Simulation summary

According to DD-PBE0 + transition-state theory with r2SCAN prefactors, O2 as a molecular interstitial in an amorphous InGaZnO4 model obtained by cooling at 3 K ps⁻¹ (averaged over sites bordering voids) (remark: a learned potential made the glass; not checked against measurements; it may sooner change its charge at most sites; a lower hop is often missed; one hop doesn't show how mobile it is) has a log10 of the lowest-barrier hop rate per second for O2 migration, charge 0, at 100 °C of -11.0, a log10 of the lowest-barrier hop rate per second for O2 migration, charge 0, at 250 °C of -4.4 and a log10 of the lowest-barrier hop rate per second for O2 migration, charge 0, at 400 °C of -0.7.